Calculated properties

With r2SCAN, we obtain for a Zn atom (neighbours O at 1.94, 1.96 and 2.00 Å; H at 1.62 Å; nearest metal Zn at 3.11 Å; 1.62 Å from the defect) at interstitial H (charge -1; as H on metal; nearest metals Zn at 1.6 Å, Zn at 1.9 Å, In at 2.2 Å, Zn at 3.0 Å and Zn at 3.1 Å) in amorphous indium-zinc oxide (1:3 In:Zn) (remark: not checked against measurements; a learned potential made the glass; usually not the lowest form at this charge; without the cell's charged background, about 0.2 eV higher per unit of positive charge; with the core hole its sign may differ) a Zn 1s BE shift (initial state only) vs. mean Zn BE of the defect-free film of 0.36 eV and a Zn 1s BE shift (initial state only, same atom, defective minus pristine) of 0.52 eV. Calculations on a Zn atom (bonded to 5 O; 3.99 Å from the defect) at interstitial H (charge +1; as a hydroxyl; nearest metals Ga at 2.5 Å, Ga at 2.6 Å, Ga at 2.6 Å, Ga at 3.1 Å and Ga at 3.2 Å) in amorphous In-Ga-Zn oxide (In:Ga:Zn = 1:4:1) with r2SCAN (remark: not checked against measurements; a learned potential made the glass; without the cell's charged background, about 0.2 eV higher per unit of positive charge; with the core hole its sign may differ) yield a Zn 1s BE shift (initial state only) vs. mean Zn BE of the defect-free film of -0.32 eV and a Zn 1s BE shift (initial state only, same atom, defective minus pristine) of 0.01 eV. Calculations on a Zn atom (neighbours O at 1.96, 1.99 and 1.99 Å; H at 1.65 Å; nearest metal Zn at 2.81 Å; 1.65 Å from the defect) at an O vacancy holding two H (charge +2; as one H on metal and a hydroxyl; the missing O was bonded to 1 Ga and 3 Zn; nearest metals Zn at 1.9 Å, Zn at 2.0 Å, Zn at 2.3 Å, Ga at 3.1 Å and Zn at 3.4 Å) in a-In–Ga–Zn–O with cation ratio In:Ga:Zn = 2:1:3 with r2SCAN (remark: not checked against measurements; a learned potential made the glass; without the cell's charged background, about 0.2 eV higher per unit of positive charge; with the core hole its sign may differ) yield a Zn 1s BE shift (initial state only) vs. mean Zn BE of the defect-free film of 0.22 eV and a Zn 1s BE shift (initial state only, same atom, defective minus pristine) of 0.57 eV. With r2SCAN, we obtain for a Zn atom (bonded to 4 O; 3.96 Å from the defect) at an O vacancy (charge +2; the missing O was bonded to 1 Ga and 3 Zn; nearest metals Ga at 2.1 Å, Zn at 2.3 Å, Zn at 2.4 Å, Zn at 2.5 Å and Zn at 3.2 Å) in amorphous Ga-Zn oxide (Ga:Zn = 1:2) (remark: not checked against measurements; a learned potential made the glass; without the cell's charged background, about 0.2 eV higher per unit of positive charge; with the core hole its sign may differ) a Zn 1s BE shift (initial state only) vs. mean Zn BE of the defect-free film of 0.41 eV and a Zn 1s BE shift (initial state only, same atom, defective minus pristine) of 0.56 eV. Calculations on a Zn atom (bonded to 5 O; 3.92 Å from the defect) at an O vacancy with one H 2.7 Å away (charge -1; as H on metal; the missing O was bonded to 1 In and 3 Zn; the metals nearest to the vacant site are In at 1.4 Å, Zn at 2.2 Å, Zn at 2.4 Å, Zn at 3.0 Å and In at 3.2 Å) in amorphous InGaZnO4 with r2SCAN (remark: not checked against measurements; a learned potential made the glass; metals trap two of the electrons, and in HSE06 such forms are almost never as stable as charge +1; includes a lasting rearrangement of the glass; without the cell's charged background, about 0.2 eV higher per unit of positive charge; with the core hole its sign may differ) yield a Zn 1s BE shift (initial state only) vs. mean Zn BE of the defect-free film of -0.04 eV and a Zn 1s BE shift (initial state only, same atom, defective minus pristine) of 0.12 eV. With r2SCAN, we obtain for a Zn atom (bonded to 4 O; 2.17 Å from the defect) at an O vacancy holding two H (charge +2; as one H on metal and a hydroxyl; the missing O was bonded to 4 Zn; nearest metals Zn at 1.9 Å, Zn at 2.0 Å, Zn at 2.2 Å, Zn at 2.4 Å and Zn at 2.7 Å) in amorphous indium-zinc oxide (1:5 In:Zn) (remark: not checked against measurements; a learned potential made the glass; without the cell's charged background, about 0.2 eV higher per unit of positive charge; with the core hole its sign may differ) a Zn 1s BE shift (initial state only) vs. mean Zn BE of the defect-free film of 0.03 eV and a Zn 1s BE shift (initial state only, same atom, defective minus pristine) of -0.09 eV. With r2SCAN, we obtain for a Zn atom (bonded to 4 O; 3.63 Å from the defect) at an O vacancy holding two H (charge 0; as two H on metals; the missing O was bonded to 2 Ga and 1 Zn; nearest metals Ga at 1.7 Å, Ga at 2.9 Å, Ga at 3.1 Å, Zn at 3.6 Å and Ga at 3.7 Å) in amorphous gallium-zinc oxide (1:1 Ga:Zn) (remark: not checked against measurements; a learned potential made the glass; includes a lasting rearrangement of the glass; with the core hole its sign may differ) a Zn 1s BE shift (initial state only) vs. mean Zn BE of the defect-free film of 0.40 eV and a Zn 1s BE shift (initial state only, same atom, defective minus pristine) of 0.66 eV. Calculations on a Zn atom (bonded to 3 O; to 4 O without the defect; 1.61 Å from the defect) at an O vacancy (charge 0; the missing O was bonded to 4 Zn; nearest metals Zn at 1.6 Å, Zn at 1.7 Å, Zn at 1.7 Å, Zn at 2.0 Å and Zn at 3.1 Å) in amorphous gallium-zinc oxide (1:5 Ga:Zn) with r2SCAN (remark: not checked against measurements; a learned potential made the glass; with the core hole its sign may differ) yield a Zn 1s BE shift (initial state only) vs. mean Zn BE of the defect-free film of 1.10 eV and a Zn 1s BE shift (initial state only, same atom, defective minus pristine) of 1.06 eV. With r2SCAN, we obtain for a Zn atom (neighbours O at 1.87, 1.95 and 2.16 Å; H at 1.60 Å; nearest metal Zn at 2.61 Å; 1.6 Å from the defect) at an O vacancy holding two H (charge 0; as two H on metals; the missing O was bonded to 1 In and 2 Zn; nearest metals Zn at 2.0 Å, In at 2.1 Å, Zn at 2.3 Å, In at 3.4 Å and In at 3.4 Å) in amorphous indium-zinc oxide (2:1 In:Zn) (remark: not checked against measurements; a learned potential made the glass; with the core hole its sign may differ) a Zn 1s BE shift (initial state only) vs. mean Zn BE of the defect-free film of 0.75 eV and a Zn 1s BE shift (initial state only, same atom, defective minus pristine) of 0.50 eV. With r2SCAN, we obtain for a Zn atom (bonded to 4 O; 3.91 Å from the defect) at an O vacancy holding two H (charge 0; as two H on metals; the missing O was bonded to 2 Ga and 1 Zn; nearest metals Ga at 1.8 Å, Ga at 1.9 Å, Zn at 2.5 Å, Ga at 2.6 Å and Zn at 3.2 Å) in a-In–Ga–Zn–O with cation ratio In:Ga:Zn = 1:3:6 (remark: not checked against measurements; a learned potential made the glass; with the core hole its sign may differ) a Zn 1s BE shift (initial state only) vs. mean Zn BE of the defect-free film of 0.20 eV and a Zn 1s BE shift (initial state only, same atom, defective minus pristine) of -0.06 eV. Calculations on a Zn atom (bonded to 5 O; to 4 O without the defect; 3.68 Å from the defect) at an O vacancy with one H 3.6 Å away (charge -1; as H on metal; the missing O was bonded to 2 In and 1 Zn; the metals nearest to the vacant site are In at 1.6 Å, In at 2.1 Å, In at 2.2 Å, Zn at 2.6 Å and Zn at 3.1 Å) in a-In–Ga–Zn–O with cation ratio In:Ga:Zn = 3:1:1 with r2SCAN (remark: not checked against measurements; a learned potential made the glass; it may ionize in a larger cell; metals trap two of the electrons, and in HSE06 such forms are almost never as stable as charge +1; without the cell's charged background, about 0.2 eV higher per unit of positive charge; with the core hole its sign may differ) yield a Zn 1s BE shift (initial state only) vs. mean Zn BE of the defect-free film of -0.02 eV and a Zn 1s BE shift (initial state only, same atom, defective minus pristine) of 0.13 eV. Calculations on a Zn atom (bonded to 5 O; 2.67 Å from the defect) at interstitial H (charge -1; as H on metal; nearest metals In at 1.9 Å, In at 2.0 Å, Zn at 2.7 Å, In at 2.9 Å and In at 3.5 Å) in amorphous indium-zinc oxide (5:1 In:Zn) with r2SCAN (remark: not checked against measurements; a learned potential made the glass; usually not the lowest form at this charge; includes a lasting rearrangement of the glass; without the cell's charged background, about 0.2 eV higher per unit of positive charge; with the core hole its sign may differ) yield a Zn 1s BE shift (initial state only) vs. mean Zn BE of the defect-free film of -0.49 eV and a Zn 1s BE shift (initial state only, same atom, defective minus pristine) of 0.09 eV. Calculations on a Zn atom (bonded to 4 O; 3.08 Å from the defect) at an O vacancy (charge +2; the missing O was bonded to 4 Zn; nearest metals Zn at 2.0 Å, Zn at 2.4 Å, Zn at 2.8 Å, Zn at 2.8 Å and Zn at 3.1 Å) in amorphous indium-zinc oxide (1:2 In:Zn) with r2SCAN (remark: not checked against measurements; a learned potential made the glass; includes a lasting rearrangement of the glass; without the cell's charged background, about 0.2 eV higher per unit of positive charge; with the core hole its sign may differ) yield a Zn 1s BE shift (initial state only) vs. mean Zn BE of the defect-free film of 0.22 eV and a Zn 1s BE shift (initial state only, same atom, defective minus pristine) of 0.15 eV. With r2SCAN, we obtain for a Zn atom (bonded to 4 O; 3.82 Å from the defect) at an O vacancy (charge 0; the missing O was bonded to 3 In and 1 Ga; nearest metals Ga at 1.5 Å, In at 2.2 Å, In at 2.2 Å, In at 2.8 Å and In at 3.6 Å) in a-In–Ga–Zn–O with cation ratio In:Ga:Zn = 10:1:1 (remark: not checked against measurements; a learned potential made the glass; the structure isn't a minimum in HSE06; includes a lasting rearrangement of the glass; with the core hole its sign may differ) a Zn 1s BE shift (initial state only) vs. mean Zn BE of the defect-free film of 0.15 eV and a Zn 1s BE shift (initial state only, same atom, defective minus pristine) of -0.19 eV. With r2SCAN, we obtain for a Zn atom (bonded to 4 O; 3.74 Å from the defect) at an O vacancy with one H 3.1 Å away (charge -1; as H on metal; the missing O was bonded to 1 Ga and 2 Zn; the metals nearest to the vacant site are Zn at 1.6 Å, Ga at 1.6 Å, Zn at 2.2 Å, Zn at 2.6 Å and In at 3.3 Å) in a-In–Ga–Zn–O with cation ratio In:Ga:Zn = 2:1:1 (remark: not checked against measurements; a learned potential made the glass; the structure isn't a minimum in HSE06; it may ionize in a larger cell; metals trap two of the electrons, and in HSE06 such forms are almost never as stable as charge +1; without the cell's charged background, about 0.2 eV higher per unit of positive charge; with the core hole its sign may differ) a Zn 1s BE shift (initial state only) vs. mean Zn BE of the defect-free film of 0.20 eV and a Zn 1s BE shift (initial state only, same atom, defective minus pristine) of 0.03 eV. Calculations on a Zn atom (bonded to 4 O; 3.29 Å from the defect) at an O vacancy with one H 4.1 Å away (charge -1; as H on metal; the missing O was bonded to 2 In and 2 Zn; the metals nearest to the vacant site are Zn at 1.6 Å, In at 1.8 Å, In at 2.5 Å, In at 3.1 Å and Zn at 3.3 Å) in amorphous indium-zinc oxide (1:1 In:Zn) with r2SCAN (remark: not checked against measurements; a learned potential made the glass; metals trap two of the electrons, and in HSE06 such forms are almost never as stable as charge +1; without the cell's charged background, about 0.2 eV higher per unit of positive charge; with the core hole its sign may differ) yield a Zn 1s BE shift (initial state only) vs. mean Zn BE of the defect-free film of -0.08 eV and a Zn 1s BE shift (initial state only, same atom, defective minus pristine) of 0.17 eV.